Computed values

PBE gives the (110) surface of Hf2TiN3 in I4/mmm (8.9 Å film) an average distance from each atom to its closest neighbor of 2.142 Å, a slab thickness d between the centres of the outermost atoms of 6.787 Å and a smallest interatomic separation of 2.079 Å.
r2SCAN gives the (110) facet of beta-SbO2 in C2/c (t_film = 7.9 Å) an average distance from each atom to its closest neighbor of 1.955 Å, a slab thickness d between the centres of the outermost atoms of 6.887 Å and a smallest interatomic separation of 1.925 Å.
PBEsol gives the (110) facet of monoclinic ordered Sc0.8Ga0.2N in C2/m (t_film = 5.9 Å) an average distance from each atom to its closest neighbor of 1.995 Å, a slab thickness d between the centres of the outermost atoms of 5.055 Å and a smallest interatomic separation of 1.883 Å.
LDA gives a slab model of the (001) surface of LiZn (thickness of about 7 Å, with substitution of the outermost Li by Cd) an average distance from each atom to its closest neighbor of 2.593 Å, a thickness d from the bottommost to the topmost atom of 6.495 Å and a distance from a substituted site to the nearest host atom in the film of 2.711 Å.
PBE gives the (110) facet of tetragonal TiNiCu in I4mm (t_film = 8.9 Å) an average distance from each atom to its closest neighbor of 2.465 Å, a slab thickness d between the centres of the outermost atoms of 6.694 Å and a smallest interatomic separation of 2.384 Å.
PBEsol gives the (100) facet of orthorhombic ordered W0.5Mo0.5 in Cmmm (t_film = 9.4 Å) an average distance from each atom to its closest neighbor of 2.640 Å, a slab thickness d between the centres of the outermost atoms of 7.564 Å and a smallest interatomic separation of 2.611 Å.
PBE+D3(BJ) predicts that a freestanding sheet of monoclinic ordered Hf0.75Zr0.25S2 in C2/m (number of layers: 2) has an average distance from each atom to its closest neighbor of 2.544 Å, a thickness d from the bottommost to the topmost atom of 8.700 Å and an average interlayer distance d of 5.780 Å.
PBEsol gives the (11-20) surface of ZrTaNb2N4 in P3m1 (6.0 Å film) an average distance from each atom to its closest neighbor of 2.069 Å, a slab thickness d between the centres of the outermost atoms of 4.634 Å and a smallest interatomic separation of 1.985 Å.
PBEsol gives the (110) surface of WMo3 in P4/mmm (6.7 Å film) an average distance from each atom to its closest neighbor of 2.652 Å, a slab thickness d between the centres of the outermost atoms of 4.306 Å and a smallest interatomic separation of 2.636 Å.
PBEsol predicts that the (010) facet of orthorhombic TiW3 in Cmmm (t_film = 4.5 Å) has an average distance from each atom to its closest neighbor of 2.572 Å, a slab thickness d between the centres of the outermost atoms of 2.275 Å and a smallest interatomic separation of 2.526 Å.
PBE+D3(BJ) predicts that a freestanding sheet of orthorhombic MoSSe in Imm2 (number of layers: 2) has an average distance from each atom to its closest neighbor of 2.441 Å, a thickness d from the bottommost to the topmost atom of 9.674 Å and an average interlayer distance d of 6.253 Å.
PBEsol predicts that the (100) facet of orthorhombic ordered Si1.5Ge0.5C in Imm2 (t_film = 7.8 Å) has an average distance from each atom to its closest neighbor of 1.960 Å, a slab thickness d between the centres of the outermost atoms of 7.874 Å and a smallest interatomic separation of 1.810 Å.